Simulation summary

Within PET-OMat-S (machine-learned potential), a (100)-oriented surface of orthorhombic ordered HgS0.4Se0.4Te0.2 (No. 44) (6.5 Å thick film) is found to have an E_surf of 0.15 J m-2.
A (10-10)-oriented surface of trigonal Al2B3GaN3P3 (No. 157) (14.3 Å thick film) was studied in PBE0@PBE, where its computed lowest direct bandgap equals 2.800 eV.
A neutral Ga-on-Se antisite in a sheet of gallium monoselenide (36-atom supercell) was studied in DFT (PBEsol) (remark: doubtful), where its E_vac − E_F equals 4.82 eV.
Within r2SCAN meta-GGA, P substituting for N in TiTaCN (R3m) (25% P) is found to have an electronic density of states near the Fermi level (within about 0.4 eV) of 0.316 states/eV per atom.
Within DFT (PBE), the (010) surface of HfGeO4 (Cmmm) (10.0 Å film) is found to have an ionization potential (IP) of 6.94 eV.
A (110)-oriented surface of tetragonal CuTi (No. 123) (9.3 Å thick film) was studied in DFT (PBE), where its electronic density of states near the Fermi level (within about 0.2 eV) equals 1.403 states/eV per atom.
The (100) surface of TiIrSi2 (Pmn21) (3.9 Å film) was studied in DFT (PBE), where its ⟨d_NN⟩ equals 2.461 Å, its height difference between the highest and lowest nuclei in the film equals 2.314 Å and its shortest interatomic distance equals 2.424 Å.
Within GFN1-xTB (tight binding), trigonal AlGa9In2N12 (No. 157) is found to have a G_VRH of 45.70 GPa, a Hill-averaged Young's modulus of 118.1 GPa, a highest Γ-point phonon frequency of the simulation cell of 525.1 cm⁻¹, an E_mix (ref. InGa3N4 and AlGa3N4, both P3m1) of -20.62 meV per atom, a ν (Hill average) of 0.292 and an empirical Vickers hardness estimate of 6.900 GPa.
Within DFT (PBE), a (110)-oriented surface of tetragonal ordered KCl0.5Br0.5 (No. 123) (9.8 Å thick film) is found to have a computed lowest direct bandgap of 4.569 eV.
Within DFT (PBE), monoclinic ordered Al0.6In0.4P0.6Sb0.4 (No. 8) is found to have an average electron effective mass of 0.09 m_e.
The (100) surface of NiCu6 (C2/m) (12.4 Å film) was studied in r2SCAN meta-GGA, where its computed energy band gap equals 0.00 eV.
Within PBE0, a neutral missing Si atom in rhombohedral C4Si (No. 166) (70-atom supercell) is found to have a computed largest spacing between adjacent energy levels near the Fermi level of 1.298 eV and a computed gap between the highest occupied and lowest unoccupied levels of 1.039 eV.
A Br substitutional on Se in hexagonal HfReS2Se2 (No. 187) ((0001) biaxial strain ε_∥ = +2.4% (ordered-cell indexing), 1 of 8 sublattice sites) was studied in DFT (PBE), where its electronic density of states near the Fermi level (within about 0.4 eV) equals 0.458 states/eV per atom.
Within DFT (PBE), the (101) surface of Mg4SiGe (P4/mmm) (3.6 Å film) is found to have an E_vac − E_CBM of 2.93 eV.
Within DFT (PBE), BaPbHf2O6 (Amm2) is found to have an a-axis length of 8.352 Å, a lattice constant b of 5.899 Å, a unit-cell parameter c of 5.953 Å, a theoretical density of 9.030 g/cm^3 and a ⟨d_NN⟩ of 2.185 Å.
I substituting for Te (site 3 of 3) in Mo4S3Se2Te3 (Cm) (1 in 6) was studied in PET-MAD-S 1.6+D3(BJ) (machine-learned potential), where its ΔE_sub equals 0.47 eV.